First-principles data

Formula & Space group & Case & Method & Remark & dNN(B–N) at q = +1 [Å] & off-centre displacement of the B atom at charge +1 [Å] \\
\hline
α-Si3N4 & P31c & B on Si's site, on the 6c site with 4 N neighbours at a mean 1.73 Å & r²SCAN & this charge state isn't settled & 1.59 & 0.04 \\